Computed values

harmonic transition-state theory on r2SCAN+rVV10//rev-vdW-DF2 run on surface reaction SiHCl3_ad → SiHCl2_ad + Cl_ad on Si-terminated MoSi2(112) (tetragonal phase) in the presence of 14.5 coadsorbed F per nm², 1.24 nm² surface supercell (remark: the same calculation in rev-vdW-DF2 missed its lab check on clean surfaces' barriers; the surface itself rearranges; the layer rearranges into a higher form than its reference, and a lower one may exist; an adsorbed state may be short-lived; the layer has a lower arrangement that the search missed; may include a further rebuilding of the surface) finished: 300 °C reverse rate constant per site at unit coverages, log10(k/s⁻¹) = -13.1
LDA run on bilayer of GaSe-type GaInSe2 (Se-In-Ga-Se from the bottom) on SnSe2 in AbC BccB stacking, site order bottom to top, uppercase = anion, coherently strained layers (remark: not checked against measurements) finished: energy relative to AbC AbbA stacking = 8.46 meV per unit cell, vertical distance between the nearest atomic planes of adjacent layers = 2.925 Å, electrostatic potential offset between vacuum plateaus (top minus bottom) = 330.0 mV, rigid-layer shear (C) mode frequency = 14.7 cm-1, interlayer breathing mode frequency in the rigid-layer approximation = 27.6 cm-1
RPBE on r2SCAN geometries run on added Zr atom in a-Ru72B28, initially placed in the largest voids and relaxed, averaged over sites (remark: not checked against measurements; a learned potential made the glass) finished: formation energy in the Zr-rich limit (bulk Zr reference) = -0.81 eV
rev-vdW-DF2 run on clean iridium (111) surface, ordered monolayer of C6H6O (R-OH → RO* + ½ H2, R = phenyl), 2-molecule cell, 3.93 molecules/nm² (remark: a ring has leant over, and binds through its carbons) finished: average number of bonds anchoring the adsorbate to the surface = 4 per molecule, average O–Ir bond length (molecule–surface) = 2.09 Å, average C–Ir bond length (molecule–surface) = 2.22 Å